Computed values

An In atom (with a share of the trapped electrons; neighbours O at 2.16, 2.17, 2.32 and 2.39 Å; nearest metal Ga at 2.64 Å; 2.59 Å from the defect) at an O vacancy holding one H (charge -1; as H on metal; the missing O was bonded to 2 Ga and 1 Zn; nearest metals Ga at 2.0 Å, Ga at 2.2 Å, In at 2.6 Å, Zn at 2.6 Å and Ga at 3.3 Å) in amorphous InGaZnO4 of low density (5.24 g/cm³) was studied in LAK on r2SCAN geometries (remark: such values missed their lab check, which had only other elements; a learned potential made the glass; it may ionize in a larger cell; metals trap two of the electrons, and in HSE06 such forms are almost never as stable as charge +1), where its ¹¹⁵In NQCC (C_Q) equals -254 MHz and its EFG asymmetry parameter η equals 0.59.